First-principles data

formula & space group & method & result \\
\hline
Al$_6$MgNi$_5$ & Cmmm & r²SCAN & 450 nm reflectance 53 %; 550 nm reflectance 51 %; 633 nm reflectance 49 %; 650 nm reflectance 49 % \\
C$_4$H$_{12}$CuN$_{10}$O$_2$ & P2$_1$/c & r²SCAN+rVV10 & elastic stiffness C11 27.8 GPa; elastic stiffness C12 11.7 GPa; elastic stiffness C13 11.7 GPa; elastic stiffness C22 33.7 GPa; elastic stiffness C23 26.9 GPa; elastic stiffness C33 57.8 GPa \\